Calculated properties

According to r2SCAN, CuPSSi [Pca2₁] has a net moment of 0.0 μB per atom.